the product complex of the gas-phase ligand exchange IrCl(CO)3 + AlI3 → IrI(CO)3 + AlClI2, singlet
functional: ωB97X-D3(BJ)
iridium–chlorine distance for the bond that the reaction cleaves: 4.49 angstrom
Mayer bond order of the Ir–Cl bond broken in the reaction: 0.00
aluminum–iodine distance for the bond that the reaction cleaves: 2.57 angstrom
Mayer bond order of the Al–I bond broken in the reaction: 0.78
Ir–I distance (bond formed in the reaction): 2.76 angstrom
Mayer bond order of the Ir–I bond formed in the reaction: 0.41

the transition state of the gas-phase ligand exchange IrCl3 + SiH(CH3)3 → IrHCl2 + SiCl(CH3)3, triplet path, step 2 of 2
functional: ωB97X-D3(BJ)
iridium–chlorine distance for the bond that the reaction cleaves: 2.36 angstrom
Mayer bond order of the Ir–Cl bond broken in the reaction: 0.57
silicon–hydrogen distance for the bond that the reaction cleaves: 2.74 angstrom
Mayer bond order of the Si–H bond broken in the reaction: 0.04
Ir–H distance (bond formed in the reaction): 1.54 angstrom
Mayer bond order of the Ir–H bond formed in the reaction: 0.91